Compound; Space group; Case; Theory; Remark; Result
MgPt₂Ni; Cmmm, no. 65; shear strain of +6.75% between the [010] and [100] directions; HSE06; -; "N(E) within ~0.2 eV of E_F 0.281 states/eV per atom; spin polarisation near the Fermi level -25.23 %; maximum local spin moment 1.412 μ_B; total energy per atom referenced to zero strain 15.22 meV/atom; τ 6.868 GPa"
TiTaSi₂; P2/m, no. 10; -; r2SCAN; -; E_form -0.16 eV/atom
ScHfSnN; P-6m2, no. 187; -; r2SCAN; -; "volumetric mass density 8.866 g/cm3; ⟨d_NN⟩ 2.439 Å; a-axis length 3.266 Å; lattice parameter c 14.45 Å; average distance from the Hf site to its 3 nearest neighbors 2.274 Å"
SrBi2S4; R-3m; -; mBEEF; -; conduction-band effective mass 0.35 m₀
NbMoSi₄; C2/m, no. 12; external pressure of 6 GPa; HSE06; -; N(E) within ~0.2 eV of E_F 0.220 states/eV per atom
TiRh2; Cmmm; -; PET-OMAD-S (machine-learned potential); -; V/N 13.9 A^3/atom
V2NbRu; P4/mmm; -; HSE06; -; "N(E) within ~0.4 eV of E_F 0.435 states/eV per atom; highest Γ-point phonon frequency of the simulation cell 321.4 1/cm"
NbVB8; C2/m; at 12 GPa; r2SCAN; -; N(E) within ~0.2 eV of E_F 0.292 states/eV per atom
ordered ZrSi₀.₂₅Ge₁.₇₅; Cm, no. 8; -; r²SCAN+SOC; -; V/N 18.1 A^3/atom
AgLi₂PS₄; I-42m, no. 121; shear strain of +2.25% between the [100] and [001] directions; r2SCAN; without LO-TO splitting; highest Γ-point phonon frequency 527 1/cm
PbCdSn₂Se₄; C2/m, no. 12; (010) biaxial strain, ε = +1.5%; HSE06; without LO-TO splitting; highest Γ-point phonon frequency 152 1/cm
TaNi₂; P6/mmm, no. 191; cell parameters taken from MoNi₂; HISS; -; net magnetic moment μ 0.16 μB/atom